Simulation summary

At the r²SCAN level, tetragonal Sr3Sc2O7 (I4/mmm) shows a D(E) averaged from about 0.4 eV below to about 0.4 eV above EF of 0.904 states/eV per atom. At the MGGAC level, monoclinic titanium mononitride (Cm) shows a calculated energy band gap of 0.00 eV. Experiment gives TiN (phase not stated) a band gap of 0 eV (metallic, no gap).